Calculated properties

## Pb3SSeTe(11-20) (space group P3m1), 8.6 Å thin film
DFT-LDA results
γ$_{surf}$: 0.4 J/m^2

## L12 Ni$_{3}$Fe(111) slab, 8.2 Å thick layer
DFT (PBE) results
average nearest-neighbor distance ⟨d$_{NN}$⟩: 2.454 Å
separation of the film's two opposite outermost atomic planes: 6.078 Å
minimum nearest-neighbour distance: 2.433 Å